compound & space group & theory & remark & result \\
\hline
double perovskite Ba2YBiO6 & Fm-3m & HSE06 & - & calculated smallest direct gap 3.86 eV \\
Be₂SiC₂ & P4₂/nmc & HSE06 & - & calculated smallest direct gap 1.89 eV; density 2.87 g/cm³; E_compound − E_competing phases 192 meV atom⁻¹ \\
Al₇TiV₇BO₂₈ & P1 & HSE06 & the magnetic order is undecided & maximum magnetic moment on an individual atom 1.46 μ_B; magnetization 0.12 T; energy change from FM to the most stable non-FM ordering -4 meV per magnetic atom \\
MgMnTeO₆ & P312 & r2SCAN+U & - & density 5.18 g/cm³; E_compound − E_competing phases -17 meV atom⁻¹ \\